Simulation summary

SevenNet-0 (machine-learned potential) run on NbTaO₅ [Pmm2, #25], +1% equibiaxial strain in (100) finished: strain energy = 2.233 meV per atom, mean in-plane stress σ_∥ (positive = tensile) = 2.433 GPa
LDA run on Ta2NbN3 [R32], +1.6% biaxial strain in the (10-10) plane finished: strain energy = 12.76 meV per atom, mean in-plane stress σ_∥ (positive = tensile) = 12.35 GPa
PBEsol run on ZrS₂, free-standing 2D crystal, biaxial strain ε_∥ = +2% finished: strain energy = 8.452 meV per atom, average in-plane stress σ_2D (+ tensile, − compressive) = 1.718 N/m
PBEsol run on beta-Ga2O3 [C2/m], +4.5% uniaxial strain along [100], other dimensions held finished: strain energy = 13.33 meV per atom, uniaxial stress (+ tensile, − compressive) = 8.985 GPa
PBEsol run on InAu₃Sb [P2/m, #10], -1.5% axial strain in the [001] direction (remark: doubtful) finished: strain energy = 0.916 meV per atom
SevenNet-l3i5 (machine-learned potential) run on CoOsSb₄ [P2/m, #10], biaxially strained by +2% in the (001) plane, cell otherwise fixed finished: strain energy = 11.26 meV per atom, mean in-plane stress σ_∥ (positive = tensile) = 4.056 GPa
r²SCAN+D4 run on ordered GaTe₀.₅Se₀.₅ [P3̄m1, #164], [0001] axis strained by -3.6%, remaining dimensions unchanged finished: strain energy = 3.896 meV per atom, uniaxial stress (+ tensile, − compressive) = -1.252 GPa
PET-MAD-S 1.6+D3(BJ) (machine-learned potential) run on Ga4Al2SbPAs4 [C2], +1% biaxial strain in the (001) plane finished: strain energy = 1.483 meV per atom, mean in-plane stress σ_∥ (positive = tensile) = 1.024 GPa
SevenNet-0 (machine-learned potential) run on Hf₂N₂O [C2/c, #15], biaxially strained by -3% in the (001) plane, cell otherwise fixed finished: strain energy = 36.11 meV per atom, mean in-plane stress σ_∥ (positive = tensile) = -16.26 GPa
SevenNet-0 (machine-learned potential) run on Ni₃Pd₃FeMn [P4̄m2, #115], +0.5% axial strain in the [110] direction finished: strain energy = 0.137 meV per atom, uniaxial stress (+ tensile, − compressive) = 0.676 GPa
LDA run on CuAu-ordered GaAs₀.₅Sb₀.₅, +1.2% equibiaxial strain in (001) finished: strain energy = 2.155 meV per atom, mean in-plane stress σ_∥ (positive = tensile) = 1.133 GPa
MACE-MPA-0 (machine-learned potential) run on SiGe [I-4m2], +3% uniaxial strain along [110] finished: strain energy = 5.191 meV per atom, uniaxial stress (+ tensile, − compressive) = 2.580 GPa
PBEsol run on GaIn₅NAs₅ [Cm, #8], +1.5% axial strain in the [001] direction finished: strain energy = 0.966 meV per atom, uniaxial stress (+ tensile, − compressive) = 0.881 GPa
PBEsol run on MgS [P6₃mc, #186], -2% equibiaxial strain in (0001) finished: strain energy = 5.706 meV per atom, mean in-plane stress σ_∥ (positive = tensile) = -2.064 GPa
MACE-MPA-0+D3(BJ) (machine-learned potential) run on AlGa₂In₃Sb₆ [Cm, #8], +0.75% equibiaxial strain in (001) finished: strain energy = 1.102 meV per atom, mean in-plane stress σ_∥ (positive = tensile) = 0.735 GPa
MACE-MPA-0 (machine-learned potential) run on CuMg₂O₃ [Immm, #71], +0.8% axial strain in the [010] direction finished: strain energy = 0.288 meV per atom, uniaxial stress (+ tensile, − compressive) = 1.176 GPa
PET-OMat-S+D3(BJ) (machine-learned potential) run on Ga6AlP7 [R3m], +1% uniaxial strain along [11-20] finished: strain energy = 0.827 meV per atom, uniaxial stress (+ tensile, − compressive) = 1.286 GPa
PBEsol run on C40 CrSi₂, -2.25% equibiaxial strain in (0001) finished: strain energy = 18.06 meV per atom, mean in-plane stress σ_∥ (positive = tensile) = -11.60 GPa
PBE run on BiNaS₂ [R3̄m, #166], +1% axial strain in the [112̄0] direction finished: strain energy = 0.538 meV per atom, uniaxial stress (+ tensile, − compressive) = 0.702 GPa
MACE-MPA-0 (machine-learned potential) run on ordered Hg₀.₂₅Zn₀.₇₅S₀.₅Se₀.₅ [Cm, #8], [100] axis strained by +1.5%, remaining dimensions unchanged finished: strain energy = 1.606 meV per atom, uniaxial stress (+ tensile, − compressive) = 1.442 GPa
LDA run on MoO₃-II, +1.6% axial strain in the [010] direction finished: strain energy = 2.471 meV per atom, uniaxial stress (+ tensile, − compressive) = 4.228 GPa
PET-OMAD-S (machine-learned potential) run on VZrSi₂ [Pmn2₁, #31], applied [001]–[010] shear of +5.4% finished: strain energy = 16.42 meV per atom, shearing stress (τ) = 6.375 GPa
PBE+D3(BJ) run on ordered W₀.₅Mo₀.₅SSe [P6̄m2, #187], [11̄00] axis strained by +2%, remaining dimensions unchanged finished: strain energy = 4.827 meV per atom, uniaxial stress (+ tensile, − compressive) = 4.081 GPa
PET-OMAD-S (machine-learned potential) run on zinc-blende AlP, +0.75% equibiaxial strain in (001) finished: strain energy = 0.800 meV per atom, mean in-plane stress σ_∥ (positive = tensile) = 0.848 GPa